Compound	Case	Theory	Remark	O K-edge NEXAFS onset shift referenced to the same atom without the defect [eV]	E_centroid(with defect) − E_centroid(without defect) for the same atom's O K-edge absorption [eV]
amorphous InGaZnO4 with a low mass density of 5.53 g cm⁻³	O atom (neighbours Zn at 1.88 Å (which has 3 O), Zn at 1.93 Å (4 O), In at 2.01 Å (4 O); 3.39 Å from the defect) at an O vacancy (charge +2; the missing O was bonded to 2 In and 1 Zn; nearest metals Zn at 2.8 Å, In at 2.9 Å, Zn at 3.2 Å, In at 3.3 Å and Ga at 3.6 Å)	r2SCAN with a full core hole	such values missed their lab check; a learned potential made the glass	-0.14	-0.08